Simulation summary

- wolframite InTaO4 (space group P2/c), W on Ta's site: r²SCAN with HSE06 band edges number of unpaired electrons (q = +1) 0.00, number of unpaired electrons (q = 0) 1, number of unpaired electrons (q = -1) 2, number of unpaired electrons (q = -2) 1
- RbSbS2 (space group P-1), Sn(Sb), 2i site at (0.28, 0.99, 0.59): r²SCAN+rVV10 with HSE06 band edges number of unpaired electrons (q = +1) 0.00, number of unpaired electrons (q = 0) 1, number of unpaired electrons (q = -1) 0.00